Within PBEsol, a (110) slab of Ta4WRu intermetallic in P4/mmm (6.8 Å thick) is found to have a density of states within about 0.2 eV of the Fermi level of 1.091 states/eV per atom.